Calculated properties

Formula; System; Functional; Remark; Result
bare Ru(0001) surface; "surface Ru atom (bonded to 9 Ru, and to F of the adsorbate; level with the adsorbate-free surface's top heavy atom; one of 6 alike) beside reacted XeF2 (split into Xe (on Ru) and 2 × F (on Ru)), 0.99 nm⁻² coverage"; r2SCAN on r2SCAN+rVV10 geometries; other products may be lower; "Bader charge of Ru (ground state) 0.12 e; Bader charge of Ru (with the core hole, counting its charge) -0.16 e"
glassy Ga₂O₃; "Ga atom (neighbours O at 1.82, 1.83, 1.87 and 1.88 Å; nearest metal Ga at 2.99 Å; 4.13 Å from the defect) at an O vacancy holding one H (charge 0; as H on metal; the missing O was bonded to 3 Ga; nearest metals Ga at 1.2 Å, Ga at 1.8 Å, Ga at 2.5 Å, Ga at 3.1 Å and Ga at 3.2 Å)"; LAK on r2SCAN geometries; "not checked against measurements; a learned potential made the glass; the isotropic part lacks core polarization; this form is never the stable one in HSE06"; "isotropic ⁶⁹Ga hyperfine coupling 36.2 MHz; principal ⁶⁹Ga hyperfine value (smallest in size) 34.2 MHz; principal ⁶⁹Ga hyperfine value (middle in size) 35.0 MHz; principal ⁶⁹Ga hyperfine value (largest in size) 39.5 MHz"
a 4-atom Ir cluster on monolayer WS2; lowest form found, unreacted with the surface; HSE06+D3(BJ)//r2SCAN+rVV10; the same calculation in r2SCAN+rVV10 missed its lab check; "binding energy per atom against isolated adatoms (positive if bound) 1.29 eV; binding energy per atom against free atoms (positive if bound) 4.03 eV"
the gas-phase dissociative electron attachment e⁻ + Hf(CF3)Cl3 → Hf(CF3)Cl2 + Cl⁻; -; PBE0-D3(BJ)//ωB97X-D3(BJ); not checked against measurements; thermochemical threshold energy at 0 K 1.84 eV
Ir(EtCp)(cod) adsorbed on Ir(111) precovered with 3.7 NH per nm²; 1.61 nm² cell, cod: 1,5-cyclooctadiene; rev-vdW-DF2; "this method missed its lab check on clean surfaces; the search may have missed a lower arrangement of the layer"; adsorption energy (negative if bound) -1.13 eV
vacancy-compensated Ti-doped zinc-blende GaN (Ti on 12.5% and vacancies on 4.17% of cation sites); σ = 0, single SQS configuration, Ga₄₀Ti₆N₄₈; r2SCAN+rVV10; -; "effective coordination number of Ga 4.0; mean bond length of Ga 1.944 Å; effective coordination number of Ti 3.9; mean bond length of Ti 1.912 Å; effective coordination number of N 3.8; mean bond length of N 1.939 Å"
Ge(100)-(2×1) with one OH and one H on each dimer (OH all on the same side of the row) and adsorbed HBr; coverage 0.78 per nm², reacted: split into Br (unbound) and H (on O), 1 Br-H bond opened; rev-vdW-DF2//r2SCAN+rVV10; "not checked against measurements; other products may be lower"; reactive adsorption energy from the gas (negative if exothermic) -0.93 eV
reaction AlH2(acac)* → AlH(acac)* + H* on Al/Rh-terminated RhAl(110); acac: acetylacetonate; harmonic transition-state theory on RPBE//rev-vdW-DF2; -; "log10 of the forward rate constant in s⁻¹ (200 °C) 12.3; log10 of the forward rate constant in s⁻¹ (300 °C) 12.4; log10 of the forward rate constant in s⁻¹ (400 °C) 12.6; log10 of the backward rate constant in s⁻¹ (300 °C, per site at unit coverages) 12.0; log10 of the reaction probability per collision from the gas (300 °C) 0.0"
atomic Cl adsorbed on chlorinated rutile TiO2(110), with 2.6 terminal Cl and 2.6 bridging Cl per nm²; adsorbate density 0.87 nm^-2; rev-vdW-DF2//r2SCAN+rVV10; "not checked against measurements; depends on the slab's thickness; a bond of the surface opens"; "adsorption energy (negative if bound) -1.35 eV; adsorption energy (against half a free Cl2 molecule) 0.06 eV"
hydrogen-free a-SiOC containing 9 at.% carbon (Si₄₂C₁₀O₆₄ cell); one NH3 molecule, bottleneck geometry for a single cell: centre to nearest atom of the empty glass 1.57 Å, ring composition 9 Si, 2 C and 7 O, shortest guest–glass separation H···O 1.70 Å; transition-state theory on r2SCAN+rVV10; "not checked against measurements; the glass is a bond-switching model; for the intact gas, which may also react with the glass; uncertain by an order of magnitude or more; a real film may be far more permeable"; "log10 of the permeability in mol/(m s Pa) (that cell's, dilute gas, 200 °C) -36.9; log10 of the permeability in mol/(m s Pa) (that cell's, dilute gas, 400 °C) -30.8; log10 of the permeability in mol/(m s Pa) (that cell's, dilute gas, 900 °C) -24.6"
gaseous TaFCl4; name: tetrachlorofluorotantalum; ωB97M-V//ωB97X-D3(BJ); -; "change in the cation's energy on relaxing from the neutral's geometry -1.06 eV; change in the anion's energy on relaxing from the neutral's geometry -0.72 eV"
gas-phase reaction SiMe3Br → SiMe3 + Br; -; ωB97M(2)//PBE0-D3(BJ); -; bond dissociation enthalpy at 298 K 425.1 kJ/mol